Calculated properties

When H2O(ads) on C2H5-precovered Ru(0001) with a C2H5 areal density of 5.9 × 10^14 cm⁻² (slab area 1.02 × 10⁻¹⁴ cm² per cell) is calculated with rev-vdW-DF2, the maximum O-H bond length within the adsorbate is 0.98 angstrom.